{"compound": "CuAg2SbSe4", "space_group": "I-4, tetragonal", "method": "r2SCAN", "calculated density [g/cm^3]": 5.765, "mean nearest-neighbour (NN) spacing [Å]": 2.479, "cell length a [Å]": 6.024, "cell parameter along the c axis [Å]": 11.38, "avg. NN distance at the Sb site (4 neighbors) [Å]": 2.559}
{"compound": "Pd5NiHf3Mg3", "space_group": "Cmm2, orthorhombic", "system": "under 4 GPa", "method": "vdW-DF3-opt2", "density of states N(E) averaged over approximately EF ± 0.4 eV [states/eV per atom]": 0.604}
{"compound": "MgTiRhAl", "space_group": "F-43m", "method": "PET-OMat-S+D3(BJ) (machine-learned potential)", "bulk modulus [GPa]": 139}
{"compound": "BClBrI", "space_group": "P21/m", "system": "at 3 GPa", "method": "r2SCAN+D3(BJ)", "volume [Å^3/atom]": 26.2}
{"compound": "Li2KP", "space_group": "R-3m, rhombohedral", "method": "GW (G₀W₀@HSE06)", "computed band gap [eV]": 1.96}
{"compound": "IrSbAs", "space_group": "P21/c, monoclinic", "method": "r2SCAN", "E_form [eV/atom]": -0.54}
{"compound": "double perovskite ScBa2SbO6", "system": "+2.25% biaxial strain in (001), no Poisson relaxation", "method": "HSE06+BSE", "EB of the lowest-lying direct exciton [eV]": 0.482, "real part of the complex refractive index at 589 nm with excitonic effects": 2.167}
{"compound": "GeHfO3", "space_group": "R3m, rhombohedral", "method": "PET-OMAD-S+D3(BJ) (machine-learned potential)", "VRH shear modulus G [GPa]": 47.26, "polycrystalline Young's modulus (Hill) [GPa]": 126.0, "highest Γ-point phonon frequency of the simulation cell [cm^-1]": 825.0, "Voigt-Reuss-Hill Poisson ratio ν_VRH": 0.334, "polycrystalline longitudinal sound velocity [km s⁻¹]": 5.089, "isotropic aggregate VS [km s⁻¹]": 2.543}
{"compound": "Ge8Si7C", "space_group": "R3m, rhombohedral", "method": "PBEsol", "VRH shear modulus G [GPa]": 55.14, "polycrystalline Young's modulus (Hill) [GPa]": 135.9, "elastic constant C11 [GPa]": 159.6, "elastic constant C12 [GPa]": 50.50, "elastic constant C13 [GPa]": 38.70, "elastic constant C33 [GPa]": 186.8}
{"compound": "PdNbSi", "space_group": "I4mm, tetragonal", "method": "PBEsol", "density of states N(E) averaged over approximately EF ± 0.2 eV [states/eV per atom]": 0.574, "mean Fermi velocity ⟨vF⟩ [10⁵ m/s]": 3.588, "VRH shear modulus G [GPa]": 60.12, "polycrystalline Young's modulus (Hill) [GPa]": 164.1, "elastic constant C11 [GPa]": 253.0, "elastic constant C12 [GPa]": 190.7}
{"compound": "SrGe2Se3", "space_group": "P-3m1, trigonal", "method": "M06-SX", "computed minimum direct band gap [eV]": 1.599}
{"compound": "Cu2CaSiSe2Te2", "space_group": "C2, monoclinic", "method": "PBEsol", "remark": "doubtful: it relaxed to a cell whose proportions differ from the given one's by over 8%", "volume [Å^3/atom]": 23.7}
{"compound": "GaMg3CaSr", "space_group": "R3m, rhombohedral", "method": "PET-OMat-S (machine-learned potential)", "volume [Å^3/atom]": 27.6}
{"compound": "Zr3PtCu2Al3", "space_group": "P-62m", "method": "MACE-MPA-0 (machine-learned potential)", "E_form [eV/atom]": -0.65}
{"compound": "PtPdSi", "space_group": "P4/nmm", "method": "HSEsol+SOC", "computed band gap [eV]": 0.00}
{"compound": "RhRbCs2F6", "space_group": "R-3, rhombohedral", "method": "HSE06", "computed band gap [eV]": 4.74}